Calculated properties

crystal, space group, functional, result
C7H13NO2S2, P21, r2SCAN+rVV10 shifted to the HSE06 gap, refractive index at 589 nm (along b) 1.69; refractive index at 589 nm (nearly perpendicular to the bc plane) 1.76; refractive index at 589 nm (at 4° from c) 1.78
Cu3AsS4, I-42m, r²SCAN, resistivity times mean free path along worst axis 940 ×10⁻¹⁶ Ω m²